A surface Al atom (bonded to 3 N and F; 1.8 Å below the adsorbate-free surface's top heavy atom; one of 2 alike) beside intact adsorbed PH3 on AlN(0001) surface with three F atoms per four surface Al atoms (adsorption density 1.00 nm⁻²) was studied in HSE06 ΔSCF on r²SCAN+rVV10 geometries (remark: its lab check passed, but had no case like this; the slab has an unscreened polarization field; the slab's own field lowers the top's lines by roughly 0.55 eV against the substrate's; a bond of the surface opens), where its ΔEB(Al 2p3/2) relative to the substrate line equals 0.94 eV.
Sb on Y's site in cubic Y2O3 [Ia-3] (on the Y site with 6 O neighbours at a mean 2.28 Å, net spin 0 μB at charge -2 and 1 μB at charge -3) was studied in HSE06 hybrid DFT (remark: it has rearranged away from the named sites; one charge is never the lowest (negative U); such energies were too low in their lab check), where its optical ionization energy (vertical) for electron detrapping from charge -3 equals 2.17 eV.
Within HISS, hydrogen at an interstitial site next to silicon-site zirconium in alpha-quartz SiO2 (net spin moment: 0 μB for charge +1, 1 μB for charge 0) (remark: one charge is never the lowest (negative U); such values missed their lab check) is found to have a lattice relaxation energy in charge state +1, starting from the relaxed structure of charge state 0 of 1.34 eV, a Huang–Rhys S of the final charge state +1 after a vertical transition at the geometry of charge state 0 of 47, a 1D effective phonon energy ħΩ, charge +1, +1/0 CCD of 23 meV, a lattice relaxation energy in charge state 0, starting from the relaxed structure of charge state +1 of 1.44 eV, a Huang–Rhys S of the final charge state 0 after a vertical transition at the geometry of charge state +1 of 46 and a 1D effective phonon energy ħΩ, charge 0, +1/0 CCD of 25 meV.
adsorbed atomic W on the Si-terminated surface of (112)-oriented C11b WSi2 (as-cleaved surface cell kept, top atoms shifted to the lowest minimum found) was studied in RPBE (remark: not checked against measurements; its lowest form is W on Si's site plus Si adatom; may depend on the cell's size; uses lower magnetic states in which it wasn't relaxed; this form of the face wouldn't be stable in equilibrium; may not be converged with the cell's size), where its ΔEf^eff vs. stoichiometric bulk at 300 °C equals 2.24 eV.
An O atom (neighbours Ga at 1.79 Å (which has 4 O), Zn at 1.97 Å (4 O), In at 2.06 Å (5 O); 2.7 Å from the defect) at an O vacancy (charge +2; the missing O was bonded to 2 Ga and 1 Zn; nearest metals Zn at 2.6 Å, Ga at 2.9 Å, Ga at 3.0 Å, Zn at 3.1 Å and Zn at 3.2 Å) in non-crystalline In–Ga–Zn oxide with [In]:[Ga]:[Zn] = 1:1:2 was studied in r2SCAN meta-GGA (remark: such values missed their lab check; a learned potential made the glass; includes a lasting rearrangement of the glass), where its C_Q (e²qQ/h) of ¹⁷O equals 4.62 MHz and its asymmetry parameter η of the electric field gradient tensor equals 0.24.
Within r²SCAN+rVV10, initially bare GaAs(110), after adsorbing 3.0 H per nm² (1.35 nm² cell) is found to have an average Bader charge on added H atoms coordinated to 1 Ga of -0.34 e and a mean length of the H-Ga bonds formed by added H with Ga coordination number 1 of 1.550 Å.
The ligand transfer F* + SiCl4 → Cl* + SiFCl3, which hands Cl to a top Hf atom (originally bonded to 6 F; already with 2 Cl in place of as many F) on HfF4(100) (1.52 nm² cell) was studied in transition-state theory on ωB97M-V//r²SCAN+rVV10 (remark: r2SCAN+rVV10 missed its lab check on barriers), where its log10 of the reaction rate per free site (s⁻¹) from the gas at 1 Torr and 150 °C equals -11.1, its log10 of the reaction rate per free site (s⁻¹) from the gas at 1 Torr and 250 °C equals -9.0, its log10 of the reaction rate per free site (s⁻¹) from the gas at 1 Torr and 350 °C equals -7.5, its log10 k (k in s⁻¹) at 150 °C, starting from the adsorbed state equals -4.1, its log10 k (k in s⁻¹) at 250 °C, starting from the adsorbed state equals -1.3 and its log10 k (k in s⁻¹) at 350 °C, starting from the adsorbed state equals 0.6.
Within RPBE//r²SCAN+rVV10, the reaction SiHCl3(g) → SiCl3* + H* (dissociative adsorption; SiCl3 goes to the Sn atom and H to the Ge atom) at neighbouring atoms of two dimers in one row (bare Ge and bare Sn) on clean germanium (001) surface with a 2×1 reconstruction (A = 2.56 nm² per surface cell) (remark: r2SCAN+rVV10 missed its lab check on barriers) is found to have an activation barrier relative to the adsorbed state of 0.70 eV, a TS energy vs. separated reactants of 0.97 eV, a barrier for the reverse reaction of 1.19 eV and an overall activation energy, largest rise from any state to a later one of 0.97 eV.
Within HSE06 on r²SCAN+rVV10 geometries, cubic rocksalt (B1) GaN with beryllium and silicon substituting 12.5% and 12.5% of the cations, respectively (fully relaxed Ga36Be6Si6N48 supercell, one special quasi-random structure) (remark: the same calculation in r2SCAN+rVV10 missed its lab check) is found to have an energy referenced to the wurtzite polymorph of 912.1 meV per formula unit.
Within HSE06-D3(BJ)//r²SCAN+rVV10, the etch step Br2(g) → Br (on 1 O) + Br (on 1 Ti) (Br2 breaking its Br-Br bond) on bare TiO2-terminated tetragonal SrTiO3(001) (surface area of 1.21 nm² per cell) (remark: not checked against measurements; a lower path may exist) is found to have an activation barrier relative to the adsorbed state of 0.29 eV, an ETS relative to the separated reactants of -0.53 eV and a reverse activation barrier, Ea,rev of 0.47 eV.
the cleavage of AlHCl2* into AlCl2* and H* on Al/Cu-terminated η2-CuAl(001) (setting with b shortest and a longest) was studied in RPBE//rev-vdW-DF2, where its forward activation barrier from the adsorbed reactant equals 0.80 eV and its ETS relative to the gas-phase reactant equals -0.50 eV.
Within HSE06 on r²SCAN geometries, an O atom (bonded to 2 In and 1 Ga at 1.79 to 2.22 Å) in non-crystalline In–Ga–Zn oxide with [In]:[Ga]:[Zn] = 4:1:1 (non-defective cell, melt-quench realization 5) (remark: such values missed their lab check; a learned potential made the glass; the sign means little, as η is near 1) is found to have a C_Q (e²qQ/h) of ¹⁷O of 3.97 MHz.
An O atom (neighbours Ga at 1.82 Å (which has 4 O), Ga at 1.83 Å (4 O), In at 2.11 Å (6 O)) in amorphous In-Ga-Zn oxide (In:Ga:Zn = 3:2:1) (defect-free, quenched sample 4, 1 eV broadening, energy scale calibrated to ZnO's measured peak) was studied in r²SCAN with half a core hole (remark: not checked against measurements; a learned potential made the glass), where its oxygen K-edge photoabsorption cross section at peak 1 of 4 equals 0.59 Mb, its cross section at the 2nd of 4 maxima in the O K-edge NEXAFS equals 1.42 Mb, its maximum cross-section of the 3rd of 4 peaks in the O K-edge absorption spectrum equals 0.94 Mb and its absolute height of the 4th of 4 oxygen K-edge XAS peaks equals 0.42 Mb.
an Ni atom inserted into amorphous Al3O3N (charge state 0, averaged over the lowest-energy site in each cell) was studied in HSE06 on r²SCAN geometries (remark: not checked against measurements; a learned potential made the glass), where its insertion energy relative to an isolated Ni atom equals -1.60 eV.
Ru-segregated Rh(111)/TiN(001) coincidence interface (one solute atom per 1.00 nm², with TiN strained 2.4% and -0.8% to fit a 16:11 surface-cell match at 4.3° rotation) was studied in DFT (PBEsol) (remark: the same calculation in r2SCAN missed its lab check; an idealized interface, with no sites tried inside the TiN), where its Rice-Wang change in work of separation per solute atom, solute on the Rh fracture surface (negative if embrittling) equals -0.08 eV.
Within HSE06 on r²SCAN geometries, an O atom (bonded to 1 In and 3 Zn; 3.64 Å from the defect) at an O vacancy holding one H (charge +1; as H on metal; the missing O was bonded to 1 In and 3 Zn; nearest metals Zn at 1.9 Å, Zn at 1.9 Å, In at 2.4 Å, Zn at 2.8 Å and In at 3.0 Å) in amorphous In-Zn oxide (In:Zn = 1:2) (remark: such values missed their lab check; a learned potential made the glass; includes a lasting rearrangement of the glass) is found to have a C_Q (e²qQ/h) of ¹⁷O of -1.92 MHz.